fluorinated wurtzite ZnO(101̄0) (F coverage 11.9 nm⁻²), surface Zn atom (bonded to 2 O and F, and to F of the adsorbate; 2.6 Å below the adsorbate-free surface's top heavy atom) beside reacted MoF6 (split into F5MoO (with O from the slab, on Zn) and F (on Zn)), surface concentration Γ = 0.75 nm⁻²
functional: r²SCAN+rVV10
remark: the surface is metastable, as it has a lower form; other products may be lower
distance from Zn to its nearest bonded O neighbour: 1.88 Å
longest Zn–O bond length: 2.00 Å
bonded Zn–F distance: 2.01 Å
zinc–fluorine bond distance to the adsorbate: 2.00 Å